Simulation summary

formula & space group & case & method & remark & ΔH_f [eV/atom] & experiment \\
\hline
tetragonal Mg3SSe2 & #119 & - & MACE-MPA-0 (machine-learned potential) & - & -1.31 & - \\
monoclinic BiVSe4 & #11 & started as P21 & PBE+D3(BJ) & - & -0.28 & - \\
orthorhombic La2Co2GaAs & #44 & - & SevenNet-0 (machine-learned potential) & doubtful: it relaxed to a cell whose proportions differ from the given one's by over 8% & -0.64 & - \\
pyrophanite (MnTiO3) & - & - & PBE+U & - & -2.96 & formation enthalpy = -1355.6 kJ/mol, or -2.81 eV/atom (298 K) \\
Ti2GeO & Cmmm & - & SCAN & doubtful: it includes the strain energy of another functional's geometry & -1.38 & - \\
monoclinic ordered TaGe0.5Si1.5 & #5 & - & GGA-PBE & doubtful: it includes the strain energy of another functional's geometry & -0.35 & - \\
tetragonal WRh & #123 & - & PET-MAD-S 1.6 (machine-learned potential) & - & -0.13 & - \\
orthorhombic CaGe2 & #65 & - & DFT-LDA & - & -0.42 & - \\
rhombohedral RbNi3Al8O17 & #160 & - & PBE+U & - & -2.70 & - \\
spinel CdCr2Se4 & - & - & GGA-PBEsol & doubtful: it includes the strain energy of another functional's geometry & -0.48 & - \\
cubic SrSnO3 & Pm-3m & - & r²SCAN & - & -2.52 & - \\
zinc blende AlP & - & - & DFT-LDA & - & -0.60 & formation enthalpy = -164.4 kJ/mol (zincblende, 298.15 K) \\
monoclinic ordered Cd0.5Hg0.5Cu2SiSe4 & #6 & - & GGA-PBEsol & - & -0.32 & - \\
Hg2AsBr & R3m & - & PET-OMat-S (machine-learned potential) & - & -0.18 & - \\
hexagonal AuNi2Sn & #187 & - & SevenNet-l3i5 (machine-learned potential) & - & 0.00 & - \\
BiSbI6 & - & sheet & PBE+D3(BJ) & - & -0.65 & - \\
orthorhombic HfAlN & #31 & - & GGA-PBEsol & - & -0.85 & - \\
SnGeSi2O8 & Pmmm & - & MACE-MPA-0 (machine-learned potential) & - & -2.13 & - \\
orthorhombic BaTiSe3 & #38 & - & GGA-PBE & - & -1.42 & - \\
ZrSSe & - & sheet & GGA-PBE & doubtful: it includes the strain energy of another functional's geometry & -1.43 & - \\
Ir2Ni2SiGe3 & Pm & - & GGA-PBE & - & -0.35 & - \\
monoclinic In3Ag5O4 & #12 & - & SevenNet-0 (machine-learned potential) & - & -0.39 & - \\
trigonal InGa2N2As & #156 & - & PW91 & - & -0.03 & - \\
NbGe2Sb & P3m1 & - & rev-vdW-DF2 & - & 0.27 & - \\